Calculated properties

TaNbSiTe4 (space group P21/c) by r²SCAN+rVV10 → formation energy -0.5 eV per atom
Be1 F4 Fe1 (space group Cmcm) by r²SCAN+rVV10 → density 3.48 g/cm³, energy above competing phases 28 meV/atom, cohesive energy 4.97 eV/atom
low-temperature LaIr2Si2 by DFT-r2SCAN → formation energy -1.1 eV per atom
Cu2 S3 Se1 Sn1 Zn1 (space group P1) by DFT-HSE06 → volume 21 Å³ per atom
Cu1 Ga1 Sb2 (space group Pca2_1) by r²SCAN+rVV10 → density 6.69 g/cm³, energy above competing phases 157 meV/atom, cohesive energy 3.14 eV/atom, states at Fermi level 0.09 per eV per atom
N2 Sc1 Zr1 (space group R-3m), spin-orbit: if heavy by DFT-r2SCAN → resistivity at 300 K of a square wire 8 nm wide in r2SCAN, with any correction for spin-orbit coupling 26.1 μΩ cm
Cs3GaOS2 (space group P21/c), temperature: 300 by Boltzmann equation in PET-MAD, on a structure that the potential relaxed and DFT didn't → share of the lattice thermal conductivity that is tunnelling between modes at 300 K by the Boltzmann equation in a learned potential 33.46 %, share of the heat-carrying phonons' scattering that is by four-phonon collisions at 300 K by the Boltzmann equation in a learned potential 12.1 %, free path beyond which half of the heat is carried at 300 K by the Boltzmann equation in a learned potential 12.4 nm, lattice thermal conductivity along a at 300 K by the Boltzmann equation in a learned potential 0.43 W/(m K), lattice thermal conductivity along b at 300 K by the Boltzmann equation in a learned potential 0.38 W/(m K), lattice thermal conductivity along c at 300 K by the Boltzmann equation in a learned potential 0.43 W/(m K)
La1 Pt2 Sr4 (space group P-1), treated as non-magnetic by DFT-r2SCAN → volume 36 Å³ per atom